Ba2CaWO6 in I4/m, (110) surface, ending in half a plane of Ba over O, from the bulk band edges
functional: DFT-r2SCAN
ionization potential: 4.25 eV

magnesium telluride(100) in P42/mnm, Mg-terminated, with Te beneath, from the bulk band edges
functional: r2SCAN+rVV10
EA: 3.34 eV

tetracobalt nitride(111) in Pm-3m, terminated by a half-occupied layer of N, with 4 Co beneath
functional: DFT-r2SCAN
mean tensile surface stress (τ11 + τ22)/2: 2.0 N/m

wurtzite AlN in P63mc, Mg on Al's site next to Zn on Al's site
functional: DFT-HSE06
binding energy Eb for Mg_Al (q = 0) + Zn_Al (q = +1) ⇌ (Mg_Al-Zn_Al) (q = +1) (energy released on pairing): 0.17 eV
binding energy Eb for Mg_Al (q = 0) + Zn_Al (q = 0) ⇌ (Mg_Al-Zn_Al) (q = 0) (energy released on pairing): 0.13 eV
binding energy Eb for Mg_Al (q = -1) + Zn_Al (q = 0) ⇌ (Mg_Al-Zn_Al) (q = -1) (energy released on pairing): 0.21 eV
binding energy Eb for Mg_Al (q = -1) + Zn_Al (q = -1) ⇌ (Mg_Al-Zn_Al) (q = -2) (energy released on pairing): -0.62 eV

Sr3PdIrO6(110) in C2/c, Pd-terminated, with O beneath, from the bulk band edges
functional: DFT-HSE06
EA: 2.84 eV

C20H26O16Zn2 in P-1, (001) surface, ending in 2 H over O
functional: r2SCAN+rVV10
mean tensile surface stress (τ11 + τ22)/2: 0.1 N/m

barium pentatitanate in P21/c, F_O center, 4e (0.21, 0.57, 0.67), under optimal growth conditions for forming this defect
functional: r2SCAN with HSE06 band edges
remark: further charges may be stable
formation energy ΔEf with the Fermi level at the center of the bandgap: -1.12 eV

ordered Ba0.2Sr0.8O in C2/m, neutral V_O center, O-rich growth conditions, 2c site at fractional coordinates (0, 0, 0.5)
functional: DFT-r2SCAN
E_f (unrelaxed): 6.96 eV
ΔM_net: 0.0 μB

BiMgVO5 in P21/c, Sn_Bi center, optimal growth conditions for forming the defect
functional: r2SCAN with HSE06 band edges
remark: further charges may be stable
formation energy ΔEf with the Fermi level at the center of the bandgap: 1.24 eV

Lu3Ti4O12 in Pnma
functional: r2SCAN+U
E_form: -3.58 eV per atom

4H-SiC in P63mc, P on C's site next to Si on C's site
functional: DFT-r2SCAN
double donor level (2+/+) above Ev: -0.19 eV

KCuZrSe3(011) in Cmcm, Cu-terminated, with 2 Se beneath, from the bulk band edges
functional: DFT-HSE06
ionization potential: 5.26 eV

ordered Cd0.5Zn0.5Te in R3m, Cd_Zn center, optimal growth conditions for forming the defect
functional: r2SCAN+rVV10 with HSE06 band edges
defect formation energy at the valence band maximum (q = 0): -0.09 eV

YFe2O4 in R-3m
functional: DFT-r2SCAN
shortest Fe–O distance: 1.95 Å
shortest Y–O distance: 2.27 Å

Ga7Se10 in R32, Se vacancy, site 9d at 0.59 0 0
functional: DD-RSH-CAM
acceptor level (0/-) above Ev: 1.90 eV
acceptor level (0/-) below Ec: 1.10 eV
double acceptor level (-/2-) above Ev: 2.23 eV
double acceptor level (-/2-) below Ec: 0.77 eV

zinc oxide, H_i center
functional: DFT-HSE06
remark: shallow levels aren't counted
only stable defect charge: 1 e